Calculated properties

[HSE06-D3(BJ)//r2SCAN+rVV10] hydroxylated Al2O3(0001) of the α phase, with 15.3 bridging OH groups per nm², reaction O-H* + O-Ta(NtBu)(NEt2)2* → (O)2Ta(NtBu)(NEt2)* + HNEt2 (later ligand exchange; following O-H* + Ta(NtBu)(NEt2)3 → O-Ta(NtBu)(NEt2)2* + HNEt2; the grafted Ta is bonded to one O and two OH of the surface), in-plane supercell area of 1.37 nm² (remark: not checked against measurements): reaction energy (to the separated products) = 1.79 eV, reaction energy (to the separated products, at the best site found) = 0.15 eV, reaction energy (to the adsorbed products, before desorption) = 0.02 eV, desorption energy of the gaseous product = 1.77 eV
[rev-vdW-DF2] HI(ads) on Mo(110) precovered with cyclopentadienyl (Cp) groups at 2.3 per nm², in-plane cell area 1.75 nm² (remark: this method missed its lab check on clean surfaces): adsorption energy (negative if bound) = -0.90 eV
[harmonic transition-state theory on rev-vdW-DF2] reaction Cu(P(CH3)3)(Cp)* + H* → Cu(P(CH3)3)* + CpH* on Al/Cu-terminated θ-CuAl2(101) (remark: this method missed its lab check on barriers; only an estimate, as no saddle converged): log10 of the backward rate constant in s⁻¹ (300 °C, per site at unit coverages) = 3.6
[PBEsol on HSE06 geometries] amorphous HfO2 on amorphous InGaZnO4, O vacancy with added 2 H (charge +4; 5.5 Å into the amorphous InGaZnO4 from the interface; nearest its centre are H at 1.5 Å, O at 1.9 Å and Ga at 1.9 Å) in a stack (remark: atoms' shifts narrowly missed their lab check; one small model of the interface; includes a wider rearrangement of the stack; atoms move off their sites; the passivant doesn't stay bonded at the defect): initial-state O 1s binding-energy shift caused by the defect (one atom 5.1 Å from the defect's centre) = 0.57 eV, initial-state Ga 2p binding-energy shift caused by the defect (one atom 5.2 Å from the defect's centre) = 0.19 eV
[PBEsol] single Ru atom adsorbed at the B step edge (triangular microfacet) of Re(0001) (remark: the same calculation in r2SCAN+rVV10 missed its lab check on barriers): hopping barrier on the upper terrace = 0.517 eV, hopping barrier along the step's foot = 0.585 eV, barrier for descending the step by a hop, from its upper edge = 0.858 eV, Ehrlich-Schwoebel barrier by a hop (descent saddle less terrace saddle) = 0.439 eV, barrier for descending the step by exchange, from its upper edge = 0.694 eV, Ehrlich-Schwoebel barrier by exchange (descent saddle less terrace saddle) = 0.275 eV
[binary-encounter-Bethe (BEB) theory on G0W0 levels//ωB97X-D3(BJ)] gaseous GeClI2, name: chlorodiiodogermyl radical (remark: not checked against measurements): electron energy at the peak of the ionization cross section = 56 eV
[PBEsol ΔSCF on HSE06 geometries] SiO2 film on the Si(110) substrate, Si atom (bonded to 4 Si at 2.34 to 2.36 Å; 3.8 Å from the defect's centre; 6.5 Å into the Si from the other interface) at a Si vacancy (charge -1; spin moment 1 μB; 8.6 Å into the Si from the interface) in a stack (remark: atoms' shifts narrowly missed their lab check; one small model of the interface; the frozen core made Si's shifts 12% too large in test molecules): initial-state part of the Si 2p shift (relative to the mean line inside the Si without the defect) = -0.34 eV, final-state (screening) part of the Si 2p shift (relative to the mean line inside the Si without the defect) = -0.04 eV
[r2SCAN ΔSCF on r2SCAN+rVV10 geometries] bare monoclinic ZrO2(-111), F atom (bonded to Cl) of intact adsorbed ClF3, coverage 0.75 per nm² (remark: not checked against measurements; at best metastable, as a reacted form is lower; less sure, as electrons probably drifted into a level that the hole pulls down): core-level F 1s binding-energy shift (relative to F bonded to Cl in gaseous ClF3, 1.61 Å from its heavy neighbour) = -5.50 eV, final-state (screening) part of the F 1s shift (relative to F bonded to Cl in gaseous ClF3, 1.61 Å from its heavy neighbour) = -2.59 eV
[r2SCAN-D4//ωB97X-D3(BJ)] the gas-phase dissociative ionization e⁻ + La(NMe2)3 → La(NMe2)2⁺ + NMe2 + 2 e⁻ (remark: not checked against measurements): thermochemical threshold energy at 0 K = 7.75 eV
[PBEsol on HSE06 geometries] zinc oxide, Mg-for-Zn substitution complexed with a Cu-for-Zn substitution, charge 0, spin 1/2, about C1 symmetry, nucleus: Cu with 4 O at 1.89 to 2.04 Å, part of the defect and with the most spin (remark: not checked against measurements): quadrupole coupling eQVzz/h of ⁶³Cu = -93.4 MHz
[PBEsol on HSE06 geometries] β-Ga2O3 (space group C2/m), S on O's site, charge +1, spin 1/2, on the O site with 3 Ga at a mean 1.91 Å, about C1 symmetry, nucleus: Ga with 4 O at 1.82 to 1.87 Å, 2.98 Å from the atom with the most spin (remark: this charge is never the stable one): quadrupole coupling eQVzz/h of ⁶⁹Ga = 15.6 MHz, net spin on the atom (in its Voronoi cell) = -0.002 electrons
[DD-PBE0 on HSE06 geometries] monoclinic hafnium oxide (space group #14), Nb-for-Hf substitution complexed with a F-for-O substitution, charge -1, spin 1/2, on the O site with 3 Hf at a mean 2.08 Å, about C1 symmetry, nucleus: Nb with 6 O at 2.10 to 2.28 Å and 1 F at 2.24 Å, part of the defect and with the most spin (remark: not checked against measurements; this charge is never the stable one; the sign means little, as η is near 1): quadrupole coupling eQVzz/h of ⁹³Nb = 32.5 MHz
[RPBE] a single Ni adatom on Ag(100) (remark: the same calculation in r2SCAN+rVV10 missed its lab check on barriers): hopping diffusion barrier in the easiest direction = 0.757 eV, barrier for exchange with a surface atom = 0.317 eV
[TASK on r2SCAN geometries] heavily manganese-doped silicon (Fd-3m, 3.12% of sites substituted, 1.5×10²¹ cm⁻³), neutral dopants in a periodic supercell, undoped r2SCAN lattice parameters, without SOC (remark: not checked against measurements; its carriers are neither clearly free nor bound; the valence band edge is ill-defined): computed mean energy of the majority-spin Mn d level in the gap (above the valence band edge) = 0.11 eV, computed bottom of the majority-spin Mn d level in the gap (above the valence band edge) = -0.15 eV, computed top of the majority-spin Mn d level in the gap (above the valence band edge) = 0.49 eV, filling of the majority-spin Mn d level in the gap = 54 %, share on Mn of the majority-spin Mn d level in the gap = 31 %
[r2SCAN+rVV10] Zn and Zr co-doped wurtzite AlN (16.7% and 16.7% of cation sites, respectively), biaxially strained (+1%) (0001) film, single Al32Zn8Zr8N48 SQS, coherent polarization reversal through the layered hexagonal phase (remark: not checked against measurements): switching barrier = 254.5 meV per formula unit, energy of the reversed state relative to the start, with the dopants left in place = -7.8 meV per formula unit, spontaneous polarization (half the charge switched along c) = 113.3 μC/cm²
[rev-vdW-DF2] Al(CH3)2Cl adsorbed on Al-terminated RuAl(100) precovered with 2.5 Me-amd per nm², 1.61 nm² cell, Me-amd: N,N'-dimethylacetamidinate (remark: this method missed its lab check on clean surfaces): adsorption energy (negative if bound) = -1.41 eV
[r2SCAN] CoSi2 (space group Fm-3m), added Cu atom, having taken the site of one Co, which it pushed off: distance from the Cu defect atom to the nearest Co site of the perfect lattice = 0.03 Å
[transition-state theory with Eckart tunneling on ωB97M-V//ωB97X-D3(BJ)] exchange reaction NbF5(g) + In(CH3)3(g) → Nb(CH3)F4(g) + In(CH3)2F(g) (remark: not checked against measurements; in ωB97M-V at 300 °C it's limited by the products' separation, so only an upper bound; overstated, as the saddle lies below the reactants): log10 of the reaction probability per collision (100 °C, high-pressure limit) = -5.1, log10 of the reaction probability per collision (200 °C, high-pressure limit) = -3.9, log10 of the reaction probability per collision (300 °C, high-pressure limit) = -3.2, log10 of the reaction probability per collision (400 °C, high-pressure limit) = -2.8
[r2SCAN] Al2Ca (space group Fd-3m), interstitial O next to a vacancy of Al: relaxation volume (192-site supercell) = 7.3 Å³, distance from the defect atom to the nearest Al atom = 1.82 Å, distance from the O defect atom to the center of the vacant site = 2.74 Å, Bader charge of the O defect atom = -1.78 e
[r2SCAN] amorphous phase of In-Ga-Zn-O with 1:2:1 cation stoichiometry, O atom (bonded to 2 In and 2 Zn; 2.66 Å from the defect) at an O vacancy with one H 3.9 Å away (charge -1; as H on metal; the missing O was bonded to 1 In and 2 Ga; the metals nearest to the vacant site are In at 1.4 Å, Ga at 1.7 Å, Zn at 2.2 Å, Ga at 2.8 Å and Zn at 3.6 Å) (remark: not checked against measurements; a learned potential made the glass; metals trap two of the electrons, and in HSE06 such forms are almost never as stable as charge +1; without the cell's charged background, about 0.2 eV higher per unit of positive charge; with the core hole its sign may differ): initial-state O 1s binding-energy shift (relative to its element's mean in the defect-free film) = 0.04 eV, initial-state O 1s binding-energy shift (relative to the same atom without the defect) = 0.14 eV
[ωB97M-V//r2SCAN+rVV10] EtSH adsorbed on fluorinated MgO(111), with 13.1 bridging F per nm², coverage 1.09 per nm², intact (remark: not checked against measurements): adsorption energy (negative if bound) = -0.27 eV
[HSE06 (partly with r2SCAN force constants) + T-matrix and Boltzmann transport] zinc telluride, Ge-for-Zn substitution, uncharged defects at 1E20/cm3, 300 K, relaxation-time approx. (remark: the same calculation in r2SCAN missed its lab check; from a small supercell, whose images affect the defect strongly): phonon frequency (below which 50% of the heat is carried) = 1.6 THz, phonon mean free path (below which 50% of the heat is carried) = 66 nm
[RPBE on r2SCAN geometries] hafnium nitride (space group #225), vacancy-mediated migration of K, Hf sublattice, paired with V_Hf, rich limits at the elemental references or the onset of spontaneous vacancy formation, other compounds not considered (remark: the same calculation in r2SCAN missed its lab check; diffusion in real samples may be far faster): activation energy of diffusion with equilibrium vacancies (Hf-rich) = 4.93 eV, activation energy of diffusion with equilibrium vacancies (N-rich) = 4.17 eV
[RPBE//rev-vdW-DF2] elementary step COOH* → CO2* + H* on CO-covered Rh(211) with 5.6 preadsorbed CO per nm², in-plane cell area 1.07 nm² (remark: the barrier may be too high, as the path starts above the reactants' lowest state; it binds differently on the clean surface): energy of the transition state less that on the clean surface, both relative to the gas = 0.65 eV
[r2SCAN] a-Ga-Zn-O (cation ratio Ga:Zn = 2:1), O atom (bonded to 2 Ga and 2 Zn; 3.71 Å from the defect) at interstitial H (charge +1; as a hydroxyl; nearest metals Zn at 2.3 Å, Ga at 2.4 Å, Zn at 2.5 Å, Ga at 2.7 Å and Ga at 3.2 Å) (remark: such values missed their lab check; a learned potential made the glass; includes a lasting rearrangement of the glass): quadrupole coupling C_Q of ¹⁷O = 3.07 MHz, field-gradient asymmetry η = 0.62
[r2SCAN+rVV10] W(110), with half a layer of O in threefold hollows (2×1), Mo atom (in C5MoO5; bonded to 5 C, and to O of the surface) of reacted Mo(CO)6 (split into C5MoO5 (on O) and CO (on W)), coverage 0.88 per nm² (remark: other products may be lower): shortest bond length Mo-C = 1.98 Å, longest bond length Mo-C = 2.09 Å, bond length Mo-O (to the surface) = 2.24 Å, height above the adsorbate-free surface's top heavy atom = 2.0 Å
[r2SCAN] a-Ga-Zn-O (cation ratio Ga:Zn = 1:1), O atom (bonded to 1 Ga and 2 Zn; 3.15 Å from the defect) at an O vacancy (charge 0; the missing O was bonded to 2 Ga and 1 Zn; nearest metals Zn at 1.4 Å, Ga at 1.7 Å, Ga at 3.0 Å, Ga at 3.1 Å and Ga at 3.4 Å) (remark: not checked against measurements; a learned potential made the glass; with the core hole its sign may differ): initial-state O 1s binding-energy shift (relative to its element's mean in the defect-free film) = -0.76 eV, initial-state O 1s binding-energy shift (relative to the same atom without the defect) = -0.11 eV
[PBEsol on HSE06 geometries] HfZrO4 (space group Pc), Sc on Hf's site next to Y on Hf's site, polar orthorhombic phase, Hf and Zr in alternate (001) planes, charge -1, spin 1/2, about C1 symmetry, nucleus: Sc with 7 O at 2.05 to 2.32 Å, part of the defect, 2.05 Å from the atom with the most spin (remark: transition-metal guests' couplings missed their lab check; this charge is never the stable one): isotropic ⁴⁵Sc hyperfine coupling a = -13.4 MHz, axial ⁴⁵Sc hyperfine coupling b (A∥ = a + 2b) = 0.41 MHz
[rev-vdW-DF2] RuCl4 adsorbed on Ru(0001) precovered with 7.9 NH per nm², 1.02 nm² cell: shortest bond from adsorbate Ru to surface Ru = 2.52 Å, shortest bond from adsorbate Cl to surface Ru = 2.47 Å, longest Ru-Cl bond length within the adsorbate = 2.40 Å
[HSE06 ΔSCF on r2SCAN geometries] a-In-Zn-O (cation ratio In:Zn = 5:1), In atom (with a share of the trapped electrons; neighbours O at 2.06, 2.22, 2.23 and 2.37 Å; nearest metal In at 2.93 Å; 1.95 Å from the defect) at an O vacancy holding one H (charge -1; as H on metal; the missing O was bonded to 3 In; nearest metals In at 1.7 Å, In at 1.9 Å, In at 2.3 Å, Zn at 3.0 Å and In at 3.8 Å) (remark: not checked against measurements; a learned potential made the glass; it may ionize in a larger cell; metals trap two of the electrons, and in HSE06 such forms are almost never as stable as charge +1; without the cell's charged background, about 0.2 eV higher per unit of positive charge): core-level In 3d binding-energy shift (relative to its element's mean in the defect-free film) = -0.50 eV
[r2SCAN+rVV10] clean Ir(111), band of the umbrella of CH3 bonded to N (mixed with the antisymmetric deformation of CH3 bonded to Si; 2 modes per cell) at the reacting site after the step SiMe3* → SiMe2* + Me* (earlier: SiMe3(NMe2) dissociates at its bond to NMe2), in-plane cell area of 1.0 nm² (remark: not checked against measurements; the product may have lower forms): infrared intensity (per cell, field normal to the surface) = 1.4 km/mol
[HSE06 on r2SCAN geometries] a-In-Zn-O (cation ratio In:Zn = 1:3), O atom (bonded to 1 In and 3 Zn; 3.24 Å from the defect) at interstitial H (charge -1; as a hydroxyl; nearest metals Zn at 2.2 Å, Zn at 2.4 Å, Zn at 2.5 Å, Zn at 2.5 Å and Zn at 2.6 Å) (remark: such values missed their lab check; a learned potential made the glass; it may ionize in a larger cell; metals trap two of the electrons, and in HSE06 such forms are almost never as stable as charge +1): quadrupole coupling C_Q of ¹⁷O = 3.34 MHz